substrate-free ZrO2 film 8 cation layers thick, cut parallel to the (011) plane of the monoclinic P21/c crystal, at -3% biaxial strain, bare by one-shot HSE06 on r2SCAN+rVV10 orbitals and geometries (remark: this method missed its lab check; the k-mesh can miss a band edge) => IE from the bulk valence band edge (two-face mean) 8.25 eV
free-standing HfO2 slab (parent phase: tetragonal P42/nmc, orientation: (110), cation layers: 6), indexed on a 3.6 × 3.6 × 5.2 Å cell, with 2 NH3 taken up on each face per 26 Å² cell by HSE06 on r2SCAN+rVV10 geometries (remark: not checked against measurements; the film left that phase as it relaxed, and what it became depends on the search; the phase may yet survive in DFT; sensitive to the arrangement of H; the k-mesh can miss a band edge) => ionization energy averaged over both surfaces 4.47 eV